{"formula": "orthorhombic CdPb2S3", "sg": "Immm", "xc": "r2SCAN", "hole mass (harmonic mean over directions) [m_e]": 0.297}
{"formula": "monoclinic CrMnV3", "sg": "C2/c", "case": "Re_Mn, 1-in-6 replacement", "xc": "HSE03", "density of states within about 0.4 eV of the Fermi level [states/eV per atom]": 0.602}
{"formula": "trigonal AtCoO6Pb", "sg": "P312", "case": "v_O^0, 27-atom simulation cell", "xc": "M06-SX", "computed gap between filled and empty levels [eV]": 1.311}
{"formula": "triclinic Ga3InPSb3", "sg": "P1", "case": "(010) face, film 10.7 angstroms in thickness", "xc": "r2SCAN+SOC", "electron affinity [eV]": 4.0}